Compound  Space group  System  Method  Remark  Result
amorphous HfO2 with 6.7 OH per nm²  -  reaction O-H* + Hf(MeCp)2Me(OMe) → O-Hf(MeCp)2(OMe)* + CH4 (Hf(MeCp)2Me(OMe) = methoxo(methyl)bis(methylcyclopentadienyl)hafnium) at a full inhibitor layer of aniline (bound by aniline + OH* → C6H6N* + H2O; 4.2 per nm²), less one molecule per cell,, 1.19 nm² cell, gas at 10 Pa  transition-state theory on rev-vdW-DF2//r2SCAN+rVV10  not checked against measurements; a surface atom is drawn up, over an unknown barrier; an unconfirmed saddle; one patch of a glass that a learned potential made; with estimated vibrations  log10 of the net rate per site in s⁻¹ at 150 °C, ignoring competing reactions -24.2; log10 of the net rate per site in s⁻¹ at 250 °C, ignoring competing reactions -20.5; log10 of the net rate per site in s⁻¹ at 350 °C, ignoring competing reactions -18.0
ditantalum boride  I4/mcm, No. 140  relaxed using the r2SCAN functional  LAK + Boltzmann transport with a constant mean free path  the same calculation in r2SCAN missed its lab check; the lattice has imaginary phonons at 295 K in one or more functionals; so anisotropic that a polycrystal's value can lie far from the mean  weak-field ordinary Hall coefficient at 295 K with the magnetic field along the a axis -1.13 ×10⁻¹⁰ m³/C; ordinary weak-field Hall coefficient at 295 K with the field along the c axis (negative for electron-like carriers) 1.14 ×10⁻¹⁰ m³/C; directionally averaged low-field Hall coefficient R0 at T = 295 K -0.376 ×10⁻¹⁰ m³/C
the gas-phase dissociative electron attachment e⁻ + GeH2Br → GeH2⁻ + Br  -  -  CCSD(T)//ωB97X-D3(BJ)  not checked against measurements  thermodynamic threshold energy at 0 K 1.32 eV
monoclinic β polymorph of Ga2O3 (C2/m) with Ga-site Nb doping (site fraction 8.33%, dopant density 3.2×10²¹/cm³)  -  uncharged dopants in a regular array, each next to 6 oxygen atoms, r2SCAN lattice as before doping, mirror-only site symmetry, SOC ignored  DFT (r2SCAN)  not checked against measurements; dopant states pin the Fermi level, so the carrier count is an estimate  shift ΔE of the lowest CBM-derived majority-spin level upon doping 0.066 eV; spectral weight (lowest level of the split CB edge, majority spin) 54 %; energy change from undoped to doped crystal for the second-lowest majority-spin sublevel of the conduction band minimum 0.358 eV; spectral weight of the second-lowest level into which the conduction band edge splits (majority spin) 38 %
amorphous ternary oxide containing indium and gallium in a mole ratio of 1 to 1  -  In atom (bonded to 6 O; to 5 O without the defect; 3.60 Å from the defect) at interstitial H (charge -1; as H on metal; nearest metals Ga at 1.7 Å, In at 2.0 Å, In at 2.7 Å, Ga at 3.0 Å and In at 3.6 Å)  DFT (r2SCAN)  such values missed their lab check, which had only other elements; a learned potential made the glass; usually not the lowest form at this charge  C_Q (e²qQ/h) of ¹¹⁵In 221 MHz; quadrupolar asymmetry 0.83
isolated Ni atom on substrate-free single-layer h-BN with a 21.8° misorientation tilt boundary of pentagons and heptagons having homonuclear N-N bonds  -  -  r2SCAN+rVV10  this method missed its lab check  adsorption energy at the most stable site, relative to the isolated atom (positive = bound) 2.05 eV; ETS (through-sheet penetration, free atom = 0) -0.14 eV; formation energy at the most stable site, referenced to bulk Ni 2.80 eV; relative energy of the pass-through transition state (zero: Ni atom in its bulk) 4.71 eV; energy at the most stable site relative to an adatom on the pristine sheet -1.39 eV; energy relative to an adatom on the pristine sheet at the transition state for passing through 0.52 eV
the gas-phase addition WO2Cl2 + NH3 → W(NH2O)(OH)Cl2  -  -  PBE0-D3(BJ)//ωB97X-D3(BJ)  not checked against measurements; DFT didn't confirm the whole path; part of the path wasn't followed, so the barrier may be higher; strong spin-orbit coupling is left out  singlet TS enthalpy at 298 K with respect to the isolated reactants (step 2 of 2) 375.3 kJ/mol
gas-phase dissociative electron attachment e⁻ + BH2Me → BHMe + H⁻  -  -  ωB97M-V//ωB97X-D3(BJ)  not checked against measurements  thermodynamic threshold energy at 0 K 3.71 eV